Calculated properties

compound & space group & system & functional & remark & result \\
\hline
hexagonal Nb$_{2}$CN & P$\bar{6}$m2 & oxygen-for-nitrogen substitution (ON) (site 2 of 2), 1 in 12 & DFT-HSE06 & doubtful: it includes the strain energy of another functional's geometry & ΔE$_{sub}$ -1.66 eV \\
rhombohedral Ti$_{2}$GeN & R$\bar{3}$m & neutral missing titanium atom (VTi), 28-atom cell, from the pure elements & PET-OMAD-S (machine-learned potential) & - & energy of formation 2.16 eV \\
orthorhombic Ir$_{8}$Nb$_{2}$PbMg$_{5}$ & Fmm2 & close pair & DFT-PBEsol & doubtful: the average over energy may be far from the value at the Fermi level itself, and can even change the other way & electronic density of states near the Fermi level (within about 0.4 eV) 0.383 states/eV per atom \\
Zr3CoNi2Al3 & - & (10-10) film, about 12 Å thick (on the ordered crystal's own axes), with Pd for the outermost Ni & DFT-PBEsol & - & theoretical bandgap 0.00 eV \\